Formula & Symmetry & Method & Remark & Magnetic moment [μB/atom] \\
\hline
IrMoGe & Pnma & r2SCAN & - & 0.0 \\
Bi2CaNa4 & R3m & r2SCAN+rVV10 & - & 0.0 \\
Zr3Nb5Se & Cmcm & r2SCAN & - & 0.0 \\
Pt3HgTe2 & R-3m & r2SCAN+rVV10 & - & 0.0 \\
CaLiH3 & Pm-3m & r2SCAN & - & 0.0 \\
potassium cyanate & R3m & r2SCAN & - & 0.0 \\
CaMgBiSb & P4/nmm & r2SCAN+rVV10 & - & 0.0 \\
Sn17Pd17Hf16Li4 & I-4 & r2SCAN & - & 0.0 \\
Na2KPO4 & I-42m & r2SCAN+rVV10 & - & 0.0 \\
CuSmS2 & P2_1/c & r2SCAN & 4f moments left out & 0.0 \\
bismuth dioxide & Fm-3m & r2SCAN & - & 0.0 \\
Zn5Sb2Br4 & P31m & r2SCAN+rVV10 & - & 0.0 \\
NbPbS2 & P6_3/mmc & r2SCAN+rVV10 & - & 0.0 \\
Al2Th2C3 & C2/m & PBEsol & - & 0.0 \\
GaRuY & Pnma & r2SCAN & - & 0.0 \\
Pb2In8Sr3Te3 & P4/mmm & r2SCAN+rVV10 & - & 0.0 \\
ThAl3C & Cmcm & r2SCAN & - & 0.0 \\
Na2BaUOS4 & P4/mmm & r2SCAN & - & 0.0 \\
BaAlSiBi & I4/mmm & r2SCAN & - & 0.0 \\
BaSrCa2Te4 & P63/mmc & r2SCAN+rVV10 & - & 0.0 \\
PdPtI8 & Cmmm & rev-vdW-DF2 & - & 0.0 \\
RuMgB4 & Cmmm & r2SCAN & - & 0.0 \\
CsBC7 & P-6m2 & r2SCAN & - & 0.0 \\
Zr3Nb2Si5 & Cmcm & r2SCAN & - & 0.0 \\